Compound, Space group, System, Theory, Remark, Substitutional energy [eV]
MnAlO3, P-1, "nitrogen incorporated on the oxygen sublattice (NO) (site 2 of 3), 1-in-18 replacement", r²SCAN+rVV10, doubtful: it includes the strain energy of another functional's geometry, 4.02
HfCo2, Fd-3m, "iron incorporated on the cobalt sublattice (FeCo), 1-in-16 replacement", GGA-PBEsol, -, 0.13
Zr8CN7, P-1, "sulfur incorporated on the nitrogen sublattice (SN) (site 2 of 4), 1-in-14 replacement", MACE-MPA-0 (machine-learned potential), -, 1.71
γ-CuI, F-43m, "Br substituting for I, 1 in 16", GGA-PBEsol, -, -0.05